First-principles data

Task: estimate the DFT (PBEsol) result for GdO4V (space group I4_1/amd).
Answer: a 7.187 angstrom, unit-cell edge length c 6.293 angstrom, ρ 5.562 g/cm³, mean nearest-neighbour distance 1.811 angstrom and mean V–neighbor distance (4 nearest neighbors) 1.708 angstrom
As measured, GdO4V (I41/amd) has a = 7.213, c = 6.348 Å and a density of 5.48 g/cm³ (zircon, single crystal).